{"formula": "Ba2Au3Sn", "sg": "#44", "xc": "r²SCAN", "closest Au–Sn contact distance [Å]": 2.66, "first-neighbor distance r(Au–Au) [Å]": 2.78, "closest Ba–Au contact distance [Å]": 3.52}
{"formula": "Cu3Cr4(PO4)6", "sg": "#2", "xc": "r²SCAN+U", "closest P–O contact distance [Å]": 1.49, "closest Cr–O contact distance [Å]": 1.89, "closest Cu–O contact distance [Å]": 1.90}
{"formula": "AuS", "sg": "#15", "xc": "r²SCAN", "closest Au–S contact distance [Å]": 2.37}
{"formula": "La3Ru4Ga4", "sg": "#217", "xc": "r²SCAN", "closest Ru–Ga contact distance [Å]": 2.44, "closest La–Ga contact distance [Å]": 3.16}
{"formula": "Li3Tl3HgBr8", "sg": "#166", "xc": "r²SCAN+rVV10", "closest Li–Br contact distance [Å]": 2.76, "closest Hg–Br contact distance [Å]": 2.83, "closest Tl–Br contact distance [Å]": 3.28}
{"formula": "Ti5Si3B", "sg": "#193", "xc": "r²SCAN", "closest Ti–B contact distance [Å]": 2.24, "first-neighbor distance r(Ti–Ti) [Å]": 2.56, "closest Ti–Si contact distance [Å]": 2.62}
{"formula": "Nb2W6Mo3", "sg": "#12", "xc": "r²SCAN", "closest W–Mo contact distance [Å]": 2.72, "first-neighbor distance r(W–W) [Å]": 2.72, "first-neighbor distance r(Mo–Mo) [Å]": 2.76, "first-neighbor distance r(Nb–Nb) [Å]": 2.76}
{"formula": "Sr3Te2O9", "sg": "#194", "xc": "r²SCAN", "closest Te–O contact distance [Å]": 1.86, "closest Sr–O contact distance [Å]": 2.57}
{"formula": "Sc3Sb2Se", "sg": "Immm", "xc": "r²SCAN", "closest Sc–Se contact distance [Å]": 2.81, "closest Sc–Sb contact distance [Å]": 2.89}
{"formula": "K4Y3PaS8", "sg": "R-3m", "xc": "r²SCAN+rVV10", "closest Y–S contact distance [Å]": 2.77, "closest Pa–S contact distance [Å]": 2.78, "closest K–S contact distance [Å]": 3.15}
{"formula": "Hf4Rh5In", "sg": "P4/mmm", "xc": "r²SCAN", "closest Hf–Rh contact distance [Å]": 2.76, "closest Rh–In contact distance [Å]": 2.84}
{"formula": "CaAu6In5", "sg": "#12", "xc": "r²SCAN", "closest Au–In contact distance [Å]": 2.72, "closest Ca–Au contact distance [Å]": 3.02}
{"formula": "TiCo4Al", "sg": "#216", "xc": "r²SCAN", "first-neighbor distance r(Co–Co) [Å]": 2.35, "closest Ti–Co contact distance [Å]": 2.75, "closest Co–Al contact distance [Å]": 2.76}
{"formula": "Sc2Mg2IrIn6", "sg": "#123", "xc": "r²SCAN", "closest Ir–In contact distance [Å]": 2.74, "closest Sc–In contact distance [Å]": 3.06, "closest Mg–In contact distance [Å]": 3.10}
{"formula": "UAu2In", "sg": "Fm-3m", "xc": "r²SCAN", "closest Au–In contact distance [Å]": 3.05, "closest U–Au contact distance [Å]": 3.05}
{"formula": "Ba2AuP", "sg": "#160", "xc": "r²SCAN+rVV10", "closest Ba–P contact distance [Å]": 3.15, "closest Ba–Au contact distance [Å]": 3.44}